r2SCAN+rVV10 predicts that the reaction C2H5S2* → C2H4S + S* + H* at a full inhibitor layer of 1,2-ethanedithiol (bound by ethanedithiol + OH* → C2H5S2* + H2O; 3.3 per nm²) on amorphous HfO2 with 6.7 OH per nm² (1.19 nm² cell) (remark: this method missed its lab check on layers' densities and losses; one patch of a glass that a learned potential made) has an activation energy Ea of 2.26 eV, an energy of reaction to the adsorbed products of 1.03 eV, a reaction energy with products at infinite separation of 1.77 eV and a desorption energy of the gaseous by-product of 0.75 eV.